Simulation summary

AuNpI6 (#12) by r²SCAN+rVV10 => Fermi-level density of states 0.24 per eV per atom
CaLaZn10 (Pmmm) by r2SCAN => Fermi-level density of states 0.33 per eV per atom
FeCu2Al3 (Cmmm) by r2SCAN => Fermi-level density of states 0.25 per eV per atom
V2W3Cr (#65) by r2SCAN => Fermi-level density of states 0.46 per eV per atom
Y8S11 (#63) by r2SCAN => Fermi-level density of states 0.15 per eV per atom
Y5In3 (P63/mcm) by r2SCAN => Fermi-level density of states 1.19 per eV per atom
ScIrSi2 (#62) by r2SCAN => Fermi-level density of states 0.15 per eV per atom
Ni6Rh5Pt (Immm) by r2SCAN => Fermi-level density of states 1.04 per eV per atom
Y3Rh7Si4 (#12) by r2SCAN => Fermi-level density of states 0.36 per eV per atom
CaPtZnGe2 (I-4m2) by r2SCAN => Fermi-level density of states 0.31 per eV per atom
CsMg4Pb2 (#166) by r2SCAN => Fermi-level density of states 0.30 per eV per atom
AcIrSbO (P4/nmm) by r2SCAN => Fermi-level density of states 0.32 per eV per atom
ZrFe3Ge2 (P63/mmc) by r2SCAN => Fermi-level density of states 0.58 per eV per atom
CrPd4Cu3 (#123) by r2SCAN => Fermi-level density of states 0.48 per eV per atom
ZrIrPdIn (#216) by r2SCAN => Fermi-level density of states 0.56 per eV per atom
CaIrO3 (R-3c) by r2SCAN => Fermi-level density of states 0.32 per eV per atom